First-principles data

The (211) surface of tetragonal CaTiO3 (I4/mcm) was studied in r2SCAN+rVV10, where its γ_surf equals 1.46 J/m².
A (100)-oriented surface of monoclinic Y4Mg3Co2 (P2/m) was studied in r2SCAN+rVV10, where its γ_surf equals 1.07 J/m².
A (110)-oriented surface of cubic Mg3CdSe4 (P-43m) was studied in r2SCAN+rVV10, where its γ_surf equals 0.60 J/m².
Within r²SCAN, the (100) surface of HoScO3 (Pnma) is found to have a γ_surf of 1.47 J/m².
A (210)-oriented surface of orthorhombic TbRhAs (Pnma) was studied in r²SCAN, where its γ_surf equals 1.12 J/m².
Within r²SCAN, the (100) surface of UMn4Al8 (I4/mmm) is found to have a γ_surf of 1.53 J/m².
Within r2SCAN+rVV10, a (10-11)-oriented surface of hexagonal BaAg3Zn2 (P6/mmm) is found to have a γ_surf of 0.95 J/m².
A (110)-oriented surface of tetragonal WSi (P4/nmm) was studied in r²SCAN, where its γ_surf equals 2.47 J/m².
Within r²SCAN, the (113) surface of BaAg2In2 (Pnma) is found to have a γ_surf of 0.65 J/m².
Within r2SCAN+rVV10, a (001)-oriented surface of monoclinic Hf4ON (P2/m) is found to have a γ_surf of 2.16 J/m².
Within r²SCAN, the (01-12) surface of Li12Ag6In (R-3) is found to have a γ_surf of 0.70 J/m².
A (331)-oriented surface of cubic Zr3Cd3O (Fd-3m) was studied in r2SCAN+rVV10, where its γ_surf equals 1.64 J/m².